Computed values

Q: What does LAK on r2SCAN geometries give for an O atom (bonded to 1 In and 3 Ga; to 1 In and 2 Ga without the defect; 2.41 Å from the defect) at interstitial H (charge -1; as H on metal; nearest metals Ga at 1.6 Å, Ga at 1.6 Å, Ga at 2.5 Å, Ga at 3.1 Å and Ga at 3.3 Å) in amorphous InGaZnO_x (In/Ga/Zn molar ratio 1/4/1) (remark: such values missed their lab check; a learned potential made the glass; usually not the lowest form at this charge; includes a lasting rearrangement of the glass)?
A: The ¹⁷O quadrupolar coupling constant C_Q is 2.83 MHz.

Q: What does DFT-r2SCAN give for an O atom (bonded to 2 In and 1 Ga; 3.91 Å from the defect) at an O vacancy with one H 3.9 Å away (charge -1; as H on metal; the missing O was bonded to 2 In and 1 Zn; the metals nearest to the vacant site are Ga at 1.1 Å, Zn at 1.8 Å, Zn at 2.0 Å, In at 3.3 Å and Zn at 3.4 Å) in amorphous InGaZnO_x (In/Ga/Zn molar ratio 3/1/1) (remark: such values missed their lab check; a learned potential made the glass; it may ionize in a larger cell; metals trap two of the electrons, and in HSE06 such forms are almost never as stable as charge +1)?
A: The ¹⁷O quadrupolar coupling constant C_Q is 5.46 MHz and the asymmetry parameter η of the electric field gradient tensor is 0.12.

Q: What does r2SCAN with semicore states give for an O atom (bonded to 1 Ga and 3 Zn at 1.85 to 2.38 Å) in amorphous Ga-Zn oxide (Ga:Zn = 1:1) (defect-free, quenched sample 8) (remark: such values missed their lab check; a learned potential made the glass; the sign means little, as η is near 1)?
A: The ¹⁷O quadrupolar coupling constant C_Q is 2.31 MHz.

Q: What does HSE06 on r2SCAN geometries give for an O atom (bonded to 1 In and 2 Ga; 3.90 Å from the defect) at an O vacancy holding one H (charge -1; as H on metal; the missing O was bonded to 2 In and 1 Ga; nearest metals Ga at 1.5 Å, In at 1.8 Å, In at 2.3 Å, Ga at 3.0 Å and Ga at 3.3 Å) in amorphous In-Ga oxide (In:Ga = 1:1) (remark: such values missed their lab check; a learned potential made the glass; it may ionize in a larger cell; metals trap two of the electrons, and in HSE06 such forms are almost never as stable as charge +1)?
A: The ¹⁷O quadrupolar coupling constant C_Q is 6.09 MHz.

Q: What does HSE06 on r2SCAN geometries give for an O atom (bonded to 3 In; to 4 In without the defect; 2.75 Å from the defect) at an O vacancy with one H 2.7 Å away (charge -1; as H on metal; the missing O was bonded to 1 In, 1 Ga and 1 Zn; the metals nearest to the vacant site are Ga at 1.6 Å, Zn at 1.7 Å, In at 2.3 Å, Zn at 3.2 Å and Zn at 3.7 Å) in amorphous InGaZnO_x (In/Ga/Zn molar ratio 5/1/6) (remark: such values missed their lab check; a learned potential made the glass; it may ionize in a larger cell; metals trap two of the electrons, and in HSE06 such forms are almost never as stable as charge +1)?
A: The ¹⁷O quadrupolar coupling constant C_Q is 5.55 MHz.

Q: What does HSE06 on r2SCAN geometries give for an O atom (bonded to 1 Ga and 2 Zn; 3.76 Å from the defect) at interstitial H (charge +1; as a hydroxyl; nearest metals Zn at 2.5 Å, Zn at 2.5 Å, Ga at 2.7 Å, Zn at 2.9 Å and Zn at 3.3 Å) in amorphous Ga-Zn oxide (Ga:Zn = 1:5) (remark: such values missed their lab check; a learned potential made the glass)?
A: The ¹⁷O quadrupolar coupling constant C_Q is 4.59 MHz.

Task: estimate the r2SCAN with semicore states result for an O atom (bonded to 1 In, 1 Ga and 1 Zn at 1.81 to 2.07 Å) in amorphous InGaZnO_x (In/Ga/Zn molar ratio 2/3/1) (defect-free, quenched sample 8) (remark: such values missed their lab check; a learned potential made the glass).
Answer: ¹⁷O quadrupolar coupling constant C_Q 4.33 MHz

Q: What does DFT-r2SCAN give for an O atom (bonded to 3 Ga; 2.99 Å from the defect) at an O vacancy holding two H (charge 0; as two H on metals; the missing O was bonded to 3 Ga; nearest metals Ga at 1.8 Å, Ga at 1.9 Å, Ga at 2.0 Å, Ga at 2.8 Å and Ga at 3.2 Å) in amorphous Ga2O3 (remark: such values missed their lab check; a learned potential made the glass)?
A: The ¹⁷O quadrupolar coupling constant C_Q is 5.53 MHz and the asymmetry parameter η of the electric field gradient tensor is 0.15.

Q: What does LAK on r2SCAN geometries give for an O atom (bonded to 2 Ga and 1 Zn at 1.82 to 2.26 Å) in amorphous Ga-Zn-O with Ga:Zn = 5:1 (defect-free, quenched sample 5) (remark: such values missed their lab check; a learned potential made the glass; the sign means little, as η is near 1)?
A: The ¹⁷O quadrupolar coupling constant C_Q is 2.93 MHz.

Task: estimate the HSE06 on r2SCAN geometries result for an O atom (bonded to 1 In and 2 Ga; 3.00 Å from the defect) at interstitial H (charge -1; as H on metal; nearest metals Ga at 1.7 Å, In at 2.1 Å, Ga at 2.5 Å, Ga at 3.1 Å and Ga at 3.4 Å) in amorphous In-Ga-O with In:Ga = 1:2 (remark: such values missed their lab check; a learned potential made the glass; usually not the lowest form at this charge).
Answer: ¹⁷O quadrupolar coupling constant C_Q 4.27 MHz

Q: What does LAK on r2SCAN geometries give for an O atom (bonded to 2 Ga and 1 Zn; 3.26 Å from the defect) at interstitial H (charge +1; as a hydroxyl; nearest metals Zn at 2.4 Å, Ga at 2.4 Å, Ga at 2.5 Å, Zn at 2.6 Å and Ga at 2.7 Å) in amorphous Ga-Zn-O with Ga:Zn = 2:1 (remark: such values missed their lab check; a learned potential made the glass)?
A: The ¹⁷O quadrupolar coupling constant C_Q is 5.59 MHz.

Q: What does LAK on r2SCAN geometries give for an O atom (bonded to 1 In, 1 Ga and 2 Zn; 3.87 Å from the defect) at interstitial H (charge +1; as a hydroxyl; nearest metals Zn at 2.5 Å, Ga at 2.5 Å, Zn at 2.5 Å, In at 2.7 Å and In at 2.7 Å) in amorphous InGaZnO_x (In/Ga/Zn molar ratio 2/1/2) (remark: such values missed their lab check; a learned potential made the glass; includes a lasting rearrangement of the glass)?
A: The ¹⁷O quadrupolar coupling constant C_Q is 2.41 MHz.

Task: estimate the DFT-r2SCAN result for an O atom (bonded to 2 In and 2 Ga; 3.63 Å from the defect) at an O vacancy (charge 0; the missing O was bonded to 2 In, 1 Ga and 1 Zn; nearest metals Zn at 1.7 Å, In at 2.1 Å, In at 2.1 Å, Ga at 2.5 Å and In at 3.3 Å) in amorphous InGaZnO_x (In/Ga/Zn molar ratio 1/2/1) (remark: such values missed their lab check; a learned potential made the glass).
Answer: ¹⁷O quadrupolar coupling constant C_Q 2.16 MHz and asymmetry parameter η of the electric field gradient tensor 0.76

Task: estimate the HSE06 on r2SCAN geometries result for an O atom (bonded to 3 In and 1 Zn; 3.85 Å from the defect) at an O vacancy holding one H (charge +1; as H on metal; the missing O was bonded to 2 Ga and 1 Zn; nearest metals Ga at 1.8 Å, Zn at 1.9 Å, Ga at 2.8 Å, Ga at 3.2 Å and In at 3.5 Å) in amorphous InGaZnO_x (In/Ga/Zn molar ratio 10/1/1) (remark: such values missed their lab check; a learned potential made the glass).
Answer: ¹⁷O quadrupolar coupling constant C_Q 2.87 MHz

Task: estimate the LAK on r2SCAN geometries result for an O atom (bonded to 3 Ga at 1.86 to 1.89 Å) in amorphous In-Ga-O with In:Ga = 1:5 (defect-free, quenched sample 4) (remark: such values missed their lab check; a learned potential made the glass).
Answer: ¹⁷O quadrupolar coupling constant C_Q 5.19 MHz

Task: estimate the LAK on r2SCAN geometries result for an O atom (bonded to 2 In and 2 Ga at 1.99 to 2.48 Å) in amorphous In-Ga-O with In:Ga = 2:1 (defect-free, quenched sample 8) (remark: such values missed their lab check; a learned potential made the glass).
Answer: ¹⁷O quadrupolar coupling constant C_Q 2.28 MHz

Q: What does LAK on r2SCAN geometries give for an O atom (bonded to 3 In and 1 Zn at 2.05 to 2.17 Å) in amorphous In-Zn-O with In:Zn = 2:1 (defect-free, quenched sample 3) (remark: such values missed their lab check; a learned potential made the glass)?
A: The ¹⁷O quadrupolar coupling constant C_Q is 1.58 MHz.

Q: What does HSE06 on r2SCAN geometries give for an O atom (bonded to 2 In and 1 Ga; 3.98 Å from the defect) at an O vacancy (charge +2; the missing O was bonded to 1 In, 2 Ga and 1 Zn; nearest metals Zn at 2.4 Å, Ga at 2.5 Å, In at 2.8 Å, Ga at 2.9 Å and Ga at 3.5 Å) in amorphous InGaZnO_x (In/Ga/Zn molar ratio 3/2/1) (remark: such values missed their lab check; a learned potential made the glass)?
A: The ¹⁷O quadrupolar coupling constant C_Q is 2.19 MHz.

Q: What does r2SCAN with semicore states give for an O atom (bonded to 1 In and 3 Zn at 1.93 to 2.46 Å) in amorphous InGaZnO_x (In/Ga/Zn molar ratio 1/1/4) (defect-free, quenched sample 5) (remark: such values missed their lab check; a learned potential made the glass)?
A: The ¹⁷O quadrupolar coupling constant C_Q is -1.37 MHz.

Task: estimate the LAK on r2SCAN geometries result for an O atom (bonded to 3 In and 1 Zn; 3.00 Å from the defect) at interstitial H (charge -1; as H on metal; nearest metals Zn at 1.7 Å, Zn at 1.7 Å, Zn at 2.1 Å, Zn at 2.6 Å and In at 3.1 Å) in amorphous In-Zn oxide (In:Zn = 1:5) (remark: such values missed their lab check; a learned potential made the glass; usually not the lowest form at this charge; the sign means little, as η is near 1).
Answer: ¹⁷O quadrupolar coupling constant C_Q 1.67 MHz

Task: estimate the DFT-r2SCAN result for an O atom (bonded to 3 In; 1.47 Å from the defect) at interstitial H (charge -1; as a hydroxyl; nearest metals In at 2.3 Å, In at 2.4 Å, In at 2.7 Å, In at 2.9 Å and In at 2.9 Å) in amorphous In-Ga-O with In:Ga = 3:1 (remark: such values missed their lab check; a learned potential made the glass; metals trap two of the electrons, and in HSE06 such forms are almost never as stable as charge +1).
Answer: ¹⁷O quadrupolar coupling constant C_Q 5.43 MHz and asymmetry parameter η of the electric field gradient tensor 0.10

Q: What does r2SCAN with semicore states give for an O atom (bonded to 3 In at 2.00 to 2.12 Å) in glassy In2O3 (defect-free, quenched sample 5) (remark: such values missed their lab check; a learned potential made the glass)?
A: The ¹⁷O quadrupolar coupling constant C_Q is 5.78 MHz.

Q: What does LAK on r2SCAN geometries give for an O atom (bonded to 2 In and 1 Zn; 2.85 Å from the defect) at an O vacancy (charge 0; the missing O was bonded to 3 In and 2 Zn; nearest metals Zn at 1.6 Å, In at 1.9 Å, In at 2.4 Å, Zn at 2.4 Å and In at 2.7 Å) in amorphous In-Zn oxide (In:Zn = 1:2) (remark: such values missed their lab check; a learned potential made the glass; includes a lasting rearrangement of the glass)?
A: The ¹⁷O quadrupolar coupling constant C_Q is -3.10 MHz.

Task: estimate the r2SCAN with semicore states result for an O atom (bonded to 4 In at 2.10 to 2.26 Å) in amorphous In-Zn-O with In:Zn = 5:1 (defect-free, quenched sample 4) (remark: such values missed their lab check; a learned potential made the glass).
Answer: ¹⁷O quadrupolar coupling constant C_Q 1.36 MHz